{"compound": "a-SiO2 with an OH site density of 4.1 sites/nm²", "system": "tricarbonyl(1,3-cyclohexadiene)ruthenium adsorbed on a full inhibitor layer of (dimethylamino)trimethylsilane (bound by SiMe3(NMe2) + H* → SiC3H9* + C2H7N; 2.8 per nm²), simulation cell cross-section 1.45 nm²", "method": "optB88-vdW//r2SCAN+rVV10", "remark": "not checked against measurements; one patch of a glass that a learned potential made; the slab has a lower form", "molecular adsorption energy (negative if bound) [eV]": -0.75}
{"compound": "anatase-type TiO2 with Ti-site co-doping by 1 Gd and 1 Ta per 8 formula units", "system": "most stable arrangement identified, P1 cell fully relaxed at 0 GPa, ideal anatase axis convention with a ≤ b", "method": "r2SCAN+rVV10", "remark": "not checked against measurements", "lattice constant a [Å]": 3.780, "lattice constant b [Å]": 3.841, "lattice constant c [Å]": 10.180, "volume per formula unit [Å³]": 36.95, "largest deviation of a cell angle from 90° [degrees]": 0.6}
{"compound": "the reaction acac* + CH3OH* → Hacac* + CH3O* on Ni(111)", "system": "Hacac: acetylacetone (enol), acac: acetylacetonate", "method": "rev-vdW-DF2", "remark": "this method missed its lab check", "activation barrier from the separately adsorbed reactants [eV]": 0.16}
{"compound": "an O vacancy near the interface of amorphous HfO2 on amorphous In2O3", "system": "6.5 Å into the amorphous In2O3 from interface 1, total charge +1, reaction: H in the O vacancy → the vacancy + H on a nearby anion", "method": "DFT (r2SCAN)", "remark": "one path at one site in one model; only H's modes are counted; not checked against measurements", "zero-point correction to the forward barrier (with hydrogen) [eV]": -0.041, "zero-point correction to the forward barrier (with deuterium) [eV]": -0.029, "zero-point correction to the reverse barrier (with hydrogen) [eV]": -0.185, "zero-point correction to the reverse barrier (with deuterium) [eV]": -0.131, "zero-point correction to the reaction energy (with hydrogen) [eV]": 0.144, "zero-point correction to the reaction energy (with deuterium) [eV]": 0.102}
{"compound": "gas-phase ion-pair formation e⁻ + SiEtF3 → SiF3⁻ + C2H5⁺ + e⁻", "method": "r2SCAN-D4//ωB97X-D3(BJ)", "remark": "not checked against measurements", "thermochemical threshold energy at 0 K [eV]": 9.96}
{"compound": "the reaction Ti(NH2)I2* → Ti(NH)I2* + H* on N/Ti-terminated TiN(100)", "method": "r2SCAN+rVV10//rev-vdW-DF2", "remark": "the same calculation in rev-vdW-DF2 missed its lab check", "activation barrier from the adsorbed reactant [eV]": 1.06}
{"compound": "gas-phase dissociative ionization e⁻ + MoCl4(PMe3) → MoCl3(PMe3) + Cl⁺ + 2 e⁻", "method": "ωB97M-V//ωB97X-D3(BJ)", "remark": "not checked against measurements; a ground state's spin is unsure", "thermochemical threshold energy at 0 K [eV]": 16.28}
{"compound": "hydroxylated m-HfO2(-111) slab with 2.3 singly coordinated and 2.3 bridge-bonded OH groups per nm² of surface", "system": "Cl atom (in Cl4Ta; bonded to Ta, and to Hf of the surface; Cl-Ta 2.44 Å, Cl-surface Hf 2.81 Å) of the adsorbed product of the step O-H* + TaCl5 → O-TaCl4* + HCl, adsorption density 0.76 nm⁻²", "method": "PBEsol ΔSCF on r2SCAN+rVV10 geometries", "remark": "not checked against measurements; the product may have lower forms", "core-level Cl 2p3/2 binding-energy shift (relative to Cl bonded to Ta in gaseous TaCl5, the mean over its unlike such atoms) [eV]": -2.24}
{"compound": "Ir", "space_group": "Fm-3m, cubic", "system": "O_i diffusion, highest-energy TS for 3D migration, O neighbors: 6 Ir", "method": "DFT (r2SCAN)", "Bader charge of O [e]": -0.89, "Bader volume of O [Å³]": 6.8}
{"compound": "reaction Ru(acac)2(CO)2(g) + 2 H2(g) → Ru(s) + 9/2 C2H4(g) + 3 CO2(g)", "system": "acac: acetylacetonate", "method": "ωB97M-V with measured sublimation enthalpies", "remark": "this method missed its lab check", "reaction enthalpy at 298 K [eV]": 1.36}
{"compound": "gaseous Ta(NEt2)", "system": "name: (diethylamido)tantalum", "method": "r2SCAN-D4//ωB97X-D3(BJ)", "remark": "not checked against measurements; a ground state's spin is unsure", "adiabatic ionization energy (the cation is rearranged) [eV]": 6.13}
{"compound": "Cu(111) (clean surface)", "system": "reaction thiophene → C4H4S* (with its ring open), simulation cell cross-section 0.88 nm²", "method": "r2SCAN+rVV10", "remark": "this method missed its lab check on barriers", "activation barrier (from the adsorbed state) [eV]": 0.58, "transition-state energy (relative to the separated reactants) [eV]": -0.26}
{"compound": "Al2O3/4H-SiC(0001) stack", "system": "Al atom (bonded to 4 O at 1.80 to 2.14 Å and 1 C at 2.06 Å; 1.1 Å into the amorphous Al2O3 from the interface at the C face (000-1) of 4H-SiC) in a stack", "method": "hybrid DFT (HSE06)", "remark": "one small model of the interface", "intrinsic-atomic-orbital (IAO) charge of Al (ground state) [e]": 1.18}
{"compound": "bare (100)-oriented Ge surface reconstructed into a p(2×2) pattern of tilted dimers", "system": "B2H6 adsorbed, simulation cell cross-section 1.28 nm²", "method": "transition-state theory on r2SCAN+rVV10", "Arrhenius activation energy of molecular desorption (250 °C) [eV]": 0.29, "log10 of the prefactor of molecular desorption in s⁻¹ (250 °C)": 14.8, "log10 of the rate constant of molecular desorption in s⁻¹ (150 °C)": 11.3, "log10 of the rate constant of molecular desorption in s⁻¹ (250 °C)": 12.0, "log10 of the rate constant of molecular desorption in s⁻¹ (350 °C)": 12.4, "log10 of the rate constant of molecular desorption in s⁻¹ (450 °C)": 12.7}
{"compound": "HCl-treated Al2O3(0001) (alpha phase, bare before treatment, 15.3 molecules adsorbed per nm²)", "system": "1.37 nm^2 surface supercell", "method": "r2SCAN+rVV10", "remark": "a rebuilt layer, which a real surface needn't reach", "shift of the vacuum level from the unmodified surface (against the potential deep in the slab) [eV]": 2.84}
{"compound": "gaseous C2F2", "system": "name: difluoroacetylene", "method": "ωB97X-D3(BJ)", "C-F bond length [Å]": 1.286, "C-C distance [Å]": 1.183}